First-principles data

We ran r2SCAN+rVV10 on W(CO)₆ on β-Si₃N₄(0001) with surface coverages of 6.0 OH/nm² and 6.0 NH/nm² (adsorbed as the whole molecule, 0.67 per square nanometre) (remark: the surface is metastable, as it has a lower form) and found that its surface deformation energy is 0.03 eV, its adsorbate deformation energy is 0.01 eV, its adsorbate-slab interaction energy, excluding deformation energies is -0.70 eV and its E_ads,nl (nonlocal dispersion part of the adsorption energy) is -0.38 eV.
When the reaction O-WF5* + H → O-WF4* + HF (ligand's removal by a hydrogen atom; following O-H* + WF6 → O-WF5* + HF; the grafted W is bonded to one O of the surface) on α-cristobalite SiO₂(101) with a single-silanol density of 4.9 nm⁻² (cell area 1.63 nm²) is calculated with r2SCAN+rVV10 (remark: not checked against measurements; no other adsorption site was searched), the adsorption energy E_ads of the reactant (negative = exothermic) is -0.03 eV.
We ran r2SCAN+rVV10//rev-vdW-DF2 on the elementary step Si(CH₃)₂(OC(CH₃)(CHC(CH₃)(O)))* → Si(CH₃)₂* + acac* over Ir(111) (acac: acetylacetonate) (remark: the same calculation in rev-vdW-DF2 missed its lab check) and found that its activation energy from the adsorbed reactant is 0.76 eV.
We ran r2SCAN+rVV10 on H-adsorbed Rh(111) (θ = 1.3 H/nm², initially adsorbate-free surface) (0.75 nm² supercell) (remark: its electronic state is in doubt; r2SCAN+rVV10's magnetism here may be an artefact) and found that its mean q_Bader of added H (fcc hollow, bonded to 3 Rh) is -0.19 e and its d_avg(H–Rh) for fcc-hollow H adatoms each bound to 3 Rh is 1.846 Å.